WCrMo4Ta2N4 [No. 107] was studied in PBEsol, where its magnetic moment equals 0.18 Bohr magnetons per atom.

rutile VO2 [No. 136] (+1% uniaxial strain along [110]) was studied in LAK, where its magnetic moment equals 0.33 Bohr magnetons per atom.

Within PBEsol, Sn4GaZnCo6 [No. 191] is found to have a magnetic moment of 0.28 Bohr magnetons per atom.

Gd3As2Bi [No. 164] was studied in r2SCAN, where its magnetic moment equals 3.51 Bohr magnetons per atom.

AlCo2FeC [No. 123] (-1% biaxial strain in the (100) plane) was studied in HSE06, where its magnetic moment equals 1.00 Bohr magnetons per atom.

Al2AgCuCo4 [No. 65] (+4.5% biaxial strain in the (001) plane, other dimensions held) was studied in HISS (remark: doubtful: the run may have ended in a false, metastable or unconverged electronic or spin state), where its magnetic moment equals 0.95 Bohr magnetons per atom.

1T-VS2 [P-3m1] (+2.25% shear strain between [11-20] and [0001]) was studied in PBEsol+SOC, where its magnetic moment equals 0.18 Bohr magnetons per atom.

Within AM05, AgCo2Zr2 [No. 71] is found to have a magnetic moment of 0.08 Bohr magnetons per atom.

Within r2SCAN+rVV10, L12 VNi3 [Pm-3m] is found to have a magnetic moment of 0.27 Bohr magnetons per atom.

Fe3Co2 [No. 12] was studied in r2SCAN, where its magnetic moment equals 2.40 Bohr magnetons per atom.

Within PBEsol, SnCo3Fe2 [No. 164] (on the lattice of Fe2Co3Ge) is found to have a magnetic moment of 1.57 Bohr magnetons per atom.

Within r2SCAN, wolframite-type MoNiO4 (-1% biaxial strain in the (001) plane) (remark: not the ground state) is found to have a magnetic moment of 0.33 Bohr magnetons per atom.

Within PBEsol, PbSnFe2 [No. 44] is found to have a magnetic moment of 0.99 Bohr magnetons per atom.

Within MGGAC, hcp Ni (+3% shear strain between [1-100] and [11-20]) is found to have a magnetic moment of 0.70 Bohr magnetons per atom. When unstrained Ni (Fm-3m) is measured, the saturation moment per atom is 0.62 μB (ground state).

TaNdSbO [No. 129] was studied in HSE06, where its magnetic moment equals 0.69 Bohr magnetons per atom.

TaRhAuMn [I-4m2] was studied in MN15-L, where its magnetic moment equals 0.00 Bohr magnetons per atom.